Computed values

We ran HSE06 hybrid DFT on SrZnTeO5 (C2/c) and found that its length of lattice vector a is 6.872 angstrom, its lattice parameter b is 9.398 angstrom, its unit-cell parameter c is 7.451 angstrom, its crystallographic density D<sub>x</sub> is 5.469 g/cm^3, its avg. NN distance r<sub>NN</sub> is 1.990 angstrom and its lattice angle β of the conventional cell is 114.5 degrees. We ran GGA-PBEsol on Hf<sub>2</sub>Ge (I4/mcm, no. 140) (-1% strain applied along the [110] axis) and found that its lowest ω<sub>opt</sub>(Γ) (< 0 if imaginary) is 94.04 cm⁻¹. We ran r²SCAN+D3(BJ)-ATM on AlGa<sub>5</sub>N<sub>6</sub> (Cmmm, no. 65) and found that its mean atomic volume is 9.1 A^3/atom. We ran r2SCAN meta-GGA on Al<sub>3</sub>NiIr<sub>2</sub>Ti<sub>3</sub> (P-62m, no. 189) and found that its heat of formation is -0.86 eV atom⁻¹. When Ti<sub>3</sub>ZrMg<sub>2</sub>O<sub>10</sub> (Cm, no. 8) is calculated with GGA-PBEsol, the VRH shear modulus G is 68.36 GPa, the Hill-averaged Young's modulus is 180.1 GPa, the frequency of the highest optical mode at Γ in the computed cell is 762.7 cm⁻¹, the ΔE<sub>mix</sub> vs. Cmcm MgTi<sub>2</sub>O<sub>5</sub> and Cmcm MgZr<sub>2</sub>O<sub>5</sub> is 15.24 meV/atom, the Poisson's ratio ν<sub>H</sub> in the Hill approximation is 0.317 and the longitudinal acoustic velocity (polycrystalline average) is 8.096 km/s. We ran GGA-PBEsol on GaY<sub>4</sub>N<sub>5</sub> (Immm, no. 71) and found that its speed of sound (shear waves, polycrystal) is 3.722 km/s and its θ<sub>D</sub> from the mean sound velocity is 519.3 K. We ran optB88-vdW on Nb<sub>3</sub>C<sub>2</sub> (R3m, no. 160) (using the Zr<sub>3</sub>C<sub>2</sub> cell parameters) and found that its average DOS within approximately ±0.2 eV of the Fermi level is 0.595 states/eV per atom. We ran PBEsol+SOC on Mn2CoNi9 (P-3m1) and found that its magnetic moment is 1.16 μ_B/atom. We ran PET-OMat-S+D3(BJ) (machine-learned potential) on Na2CaO2 (P-3m1) and found that its VRH shear modulus G is 45.48 GPa, its Hill-averaged Young's modulus is 112.0 GPa, its stiffness matrix element C11 is 141.2 GPa, its stiffness matrix element C12 is 50.89 GPa, its stiffness matrix element C13 is 39.30 GPa and its stiffness matrix element C33 is 96.57 GPa. We ran r2SCAN meta-GGA on CuAl (P6/mmm, no. 191) and found that its length of lattice vector a is 4.993 angstrom, its crystallographic density D<sub>x</sub> is 5.049 g/cm^3, its avg. NN distance r<sub>NN</sub> is 2.505 angstrom, its shortest Al nearest-neighbour distance is 2.497 angstrom and its longest Al bond length in the first coordination shell is 2.521 angstrom. In the lab, CuAl (η, C2/m) shows a density of 5.31 g/cm³. We ran PBEsol+SOC on CoScSi (P4/nmm, no. 129) (using the LuCoSi cell parameters) and found that its average DOS within approximately ±0.2 eV of the Fermi level is 0.727 states/eV per atom. When In2Al2SbAs3 (P-4m2) (+1.5% uniaxial strain along [001], other dimensions held) is calculated with GGA-PBEsol, the strain-induced change in total energy is 1.517 meV/atom and the longitudinal stress in uniaxial tension (+) or compression (−) is 1.207 GPa. We ran r2SCAN meta-GGA on MnRe2FeB4 (Pm) and found that its mean atomic volume is 9.2 A^3/atom. When Li2AgBiBr6 (R3) is calculated with r2SCAN meta-GGA, the low-frequency dielectric constant is 14.7. We ran SevenNet-0 (machine-learned potential) on Hf2ZrNi (P4/mmm) and found that its heat of formation is -0.24 eV atom⁻¹. We ran r2SCAN meta-GGA on PtCu<sub>2</sub>Ni (P4/mmm, no. 123) and found that its θ<sub>D</sub> from the mean sound velocity is 324.8 K. When AlGaBAs<sub>3</sub> (C222<sub>1</sub>, no. 20) is calculated with PET-MAD-S 1.6 (machine-learned potential), the VRH shear modulus G is 60.07 GPa, the Hill-averaged Young's modulus is 145.2 GPa, the Poisson's ratio ν<sub>H</sub> in the Hill approximation is 0.208, the empirically predicted hardness H<sub>V</sub> is 9.070 GPa, the longitudinal acoustic velocity (polycrystalline average) is 5.855 km/s and the speed of sound (shear waves, polycrystal) is 3.553 km/s. We ran r²SCAN+rVV10 on D022-Mn3Ga (I4/mmm) and found that its average DOS within approximately ±0.2 eV of the Fermi level is 0.519 states/eV per atom, its ⟨v<sub>F</sub>⟩ is 3.417 10⁵ m/s, its spin polarization near E<sub>F</sub> is -68.14 % and its largest atomic spin magnetic moment is 3.717 μB. In the lab, it shows an ordered moment of 3.29 μB (D0_22, for Mn, 2b site, total magnitude, tilted 21 deg from c-axis, neutron diffraction). When HfScP<sub>2</sub> (I4<sub>1</sub>/amd, no. 141) is calculated with GGA-PBEsol, the mean atomic volume is 17.6 A^3/atom. We ran r²SCAN+D3(BJ)-ATM on BaSrSe2O6 (R-3) and found that its average high-frequency dielectric constant is 3.015, its static refractive index n(0) averaged over directions is 1.736 and its refractive index difference n<sub>e</sub> − n<sub>o</sub> is -0.135. We ran r2SCAN meta-GGA on Cd<sub>2</sub>Br<sub>3</sub>Cl<sub>3</sub> (C2, no. 5) (external pressure of 0.5 GPa) and found that its low-frequency dielectric constant is 7.0. We ran PET-MAD-S 1.6 (machine-learned potential) on In<sub>2</sub>Au<sub>3</sub>AgPd<sub>6</sub> (Cm, no. 8) and found that its heat of formation is -0.34 eV atom⁻¹. When Ni<sub>2</sub>TaSi<sub>2</sub> (I4/mmm, no. 139) is calculated with SG4, the mean atomic volume is 12.6 A^3/atom. When Mo<sub>2</sub>TiZrSi<sub>4</sub> (Pm, no. 6) is calculated with r2SCAN meta-GGA, the calculated VBM–CBM gap is 0.00 eV.